Simulation summary

| Formula | Case | Theory | Remark | Binding energy of occupied level 1 counted down from the HOMO, degenerate levels counted once [eV] | Binding energy of occupied level 2 counted down from the HOMO, degenerate levels counted once [eV] | Binding energy of occupied level 3 counted down from the HOMO, degenerate levels counted once [eV] | Binding energy of occupied level 4 counted down from the HOMO, degenerate levels counted once [eV] | Binding energy of occupied level 5 counted down from the HOMO, degenerate levels counted once [eV] | Binding energy of occupied level 6 counted down from the HOMO, degenerate levels counted once [eV] |
|---|---|---|---|---|---|---|---|---|---|
| gaseous CrCp(OH) | name: (cyclopentadienyl)(hydroxo)chromium | G0W0@ωB97X-D3(BJ)//ωB97X-D3(BJ) | not checked against measurements | 7.1 | 8.2 | 9.2 | 9.3 | 9.4 | 10.1 |
| gaseous NCl | name: nitrogen monochloride | G0W0@ωB97X-D3(BJ)//ωB97X-D3(BJ) | not checked against measurements | 11.2 | 14.0 | 14.2 | 15.6 | 15.7 | 21.2 |